First-principles data

crystal & space group & functional & ΔH_mix relative to Sn3Ge2 (R3m) and Sn3Si2 (R3m) [meV/atom] \\
\hline
ordered Sn0.6Si0.2Ge0.2 & R3m & optB88-vdW & 4.628 \\